{"compound": "atomic O adsorbed on Al-terminated RuAl(100) precovered with 16.7 O per nm²", "system": "surface cell area 1.07 nm²", "method": "rev-vdW-DF2", "remark": "the surface itself rearranges; the layer rearranges into a lower form than its reference; the layer has a lower arrangement that the search missed", "net charge of the adsorbed species by Bader analysis [e]": -1.62, "work function shift upon adsorption [eV]": 0.24, "largest harmonic frequency of the adsorbed species [1/cm]": 715}
{"compound": "MeOH adsorbed on bare Ni(111)", "system": "coverage 1.20 per nm², intact", "method": "r2SCAN+rVV10", "net charge of the adsorbed species by Bader partitioning [e]": 0.02, "Δφ upon adsorption [eV]": -0.93, "modulus of the adsorbate's Hirshfeld-projected spin magnetic moment [Bohr magnetons]": 0.02}
{"compound": "H atom adsorbed on Rh(111) at a NH precoverage of 4.0 nm⁻²", "system": "surface cell area 1.01 nm²", "method": "rev-vdW-DF2", "net charge of the adsorbed species by Bader analysis [e]": -0.14, "work function shift upon adsorption [eV]": -0.02, "largest harmonic frequency of the adsorbed species [1/cm]": 1159}
{"compound": "Ti(CH3)Br3 adsorbed on Al-terminated Al3Ti(110)", "method": "rev-vdW-DF2", "net charge of the adsorbed species by Bader analysis [e]": -1.61, "adsorption-induced work function change at a coverage of one adsorbate per 1.4 nm² [eV]": 0.12, "largest harmonic frequency of the adsorbed species [1/cm]": 2995}